First-principles data

clean W(110), reaction [C4H7O]* + Hf(NMe2)4 → NMe2* + [C4H7O]Hf(NMe2)3* (Hf(NMe2)4 = tetrakis(dimethylamido)hafnium) at a full inhibitor layer of butanal (bound by butanal → C4H7O* + ½ H2; 4.0 per nm²), 1.48 nm² of surface per supercell; r2SCAN+rVV10 (remark: not checked against measurements; from a constrained structure, not a true saddle); transition-state energy (relative to the separated reactants) 3.04 eV; activation barrier (from the adsorbed state) 3.75 eV
native copper oxide modeled as Cu$_2$O(100) with 5.6 bridging OH nm⁻², reaction O-H* + HfCpCl3 → O-Hf(C5H5)Cl2* + HCl (HfCpCl3 = trichloro(cyclopentadienyl)hafnium), 1.43 nm² of surface per supercell; r2SCAN+rVV10 (remark: this method missed its lab check on barriers); transition-state energy (relative to the separated reactants) -0.74 eV